First-principles data

SnNb(PO4)3 (R3c), (10-11) surface, ending in SnO over 2 O and, on the other side, ending in O over O, P, O, O and NbO
functional: DFT-r2SCAN
average surface energy: 1.54 J/m2
mean tensile surface stress averaged over in-plane directions: 0.1 N/m

C2Sc3Sn2Zr(10-10) (P3m1), terminated by Sn (out of Sc2Sn), with ScZr (out of ScZrSn) and 2 C beneath and, on the other side, terminated by Sn (out of ScZrSn), with 2 Sc (out of Sc2Sn) and 2 C beneath
functional: DFT-r2SCAN
average surface energy: 1.34 J/m2
mean tensile surface stress averaged over in-plane directions: 1.5 N/m

Al2CoFe(001) (I4/mmm), terminated by 2 Al, with FeCo beneath and, on the other side, FeCo-terminated, with 2 Al beneath
functional: DFT-r2SCAN
average surface energy: 2.57 J/m2
mean tensile surface stress averaged over in-plane directions: 0.3 N/m

Mn2Te4Zn(110) (Fd-3m), ZnMnTe2-terminated, with Te beneath and, on the other side, Te-terminated, with Mn beneath
functional: r²SCAN+rVV10
average surface energy: 0.55 J/m2
mean tensile surface stress averaged over in-plane directions: 0.3 N/m